Within DFT-r2SCAN, the MgTiZn(001) surface (P4/nmm, no. 129) (10.3-Å-thick slab) is found to have a WF of 3.7 eV.

Neutral bismuth on the antimony site (next to 3 Se and 3 Te) in Bi4Sb2Se3Te6 (P3m1, no. 156) (60-atom cell, chemical potentials of the pure elements) was studied in SCAN+rVV10 (remark: doubtful: it includes the strain energy of another functional's geometry), where its formation enthalpy equals -0.2 eV.